Computed values

r2SCAN on r2SCAN+rVV10 geometries predicts that the 180° wall between polar domains on the (10-10) plane of wurtzite Al0.167Ga0.833N (zigzag IDB*, single disorder realization, 216 sites) (remark: not checked against measurements) has a wall energy of 319 mJ/m² and a mean barrier for the wall to move one step, held flat of 557 mJ/m².
PBEsol on r2SCAN+rVV10 geometries predicts that the 180° wall between polar domains on the (10-10) plane of wurtzite Al0.926Zn0.037Ti0.037N (zigzag IDB*, single disorder realization, 216 sites) (remark: not checked against measurements) has a wall energy of 230 mJ/m² and a mean barrier for the wall to move one step, held flat of 450 mJ/m².
HSE06 on r2SCAN+rVV10 geometries gives the 180° wall between polar domains on the (10-10) plane of wurtzite Zn0.750Cd0.250O (zigzag IDB*, single disorder realization, 216 sites) (remark: not checked against measurements) a wall energy of 116 mJ/m² and a mean barrier for the wall to move one step, held flat of 213 mJ/m².
LDA on r2SCAN+rVV10 geometries predicts that the 180° domain wall on (10-10) in wurtzite Al0.083Ga0.917N (the zigzag inversion boundary IDB*, one random arrangement of 216 sites) (remark: not checked against measurements) has a wall energy of 335 mJ/m² and a mean barrier for the wall to move one step, held flat of 567 mJ/m².
LDA on r2SCAN+rVV10 geometries predicts that an (010)-oriented 180° domain boundary in polar orthorhombic HfO2, space group Pca2_1 (reversed tetragonal pattern, in-register polar layers, locally Pbca, under -3% biaxial strain across the polar axis) (remark: not checked against measurements) has a wall energy of -95.3 mJ/m² and a barrier for the whole wall to move one step (with oxygen staying in its cation tetrahedron) of 441.9 mJ/m².
PBEsol gives the 180° domain wall on (100) in polar orthorhombic (Pca21) Hf0.5Zr0.5O2 (with the tetragonal pattern reversed and the polar layers in register, cations ordered in planes that alternate along c) (remark: not checked against measurements) a wall energy of 260.3 mJ/m², a barrier for the whole wall to move one step (with oxygen staying in its cation tetrahedron) of 864.1 mJ/m² and a change in polarization across the wall (with oxygen staying in its cation tetrahedron) of 108.8 μC/cm².
PBEsol predicts that the 180° wall between polar domains on the (31-40) plane of wurtzite GaN (kinked IDB*, kink spacing 3½ cells, migrating by kink motion, +2% biaxial strain perpendicular to the polar axis) (remark: not checked against measurements) has a wall energy of 313.4 mJ/m², a barrier for the whole wall to move one step of 126.4 mJ/m² and a change in polarization across the wall of 253.0 μC/cm².
PBEsol predicts that the 180° wall between polar domains on the (11-20) plane of wurtzite MgTe (a-plane (armchair) inversion domain boundary, +3% basal-plane biaxial strain) (remark: not checked against measurements) has a wall energy of 55.3 mJ/m², a barrier for the whole wall to move one step of 59.0 mJ/m² and a change in polarization across the wall of 79.3 μC/cm².
PBEsol gives the 180° domain wall on (11-20) in wurtzite AlN (the armchair inversion boundary, at +4% biaxial strain across the polar axis) (remark: not checked against measurements) a wall energy of 232.1 mJ/m², a barrier for the whole wall to move one step of 171.8 mJ/m² and a change in polarization across the wall of 227.6 μC/cm².
PBEsol gives the 180° wall between polar domains on the (31-40) plane of wurtzite ZnO (kinked IDB*, kink spacing 3½ cells, migrating by kink motion, -4% biaxial strain perpendicular to the polar axis) (remark: not checked against measurements) a wall energy of 227.6 mJ/m², a barrier for the whole wall to move one step of 106.6 mJ/m² and a change in polarization across the wall of 207.0 μC/cm².
HSE06 on r2SCAN+rVV10 geometries gives the 180° wall between polar domains on the (11-20) plane of wurtzite ZnSe (a-plane (armchair) inversion domain boundary, -3% basal-plane biaxial strain) (remark: not checked against measurements) a wall energy of 183.2 mJ/m² and a barrier for the whole wall to move one step of 144.9 mJ/m².
PBEsol on r2SCAN+rVV10 geometries gives the 180° wall between polar domains on the (11-20) plane of wurtzite Al0.875B0.125N (armchair inversion domain wall, one random 240-site supercell) (remark: not checked against measurements) a wall energy of 309 mJ/m² and a mean barrier for the wall to move one step, held flat of 253 mJ/m².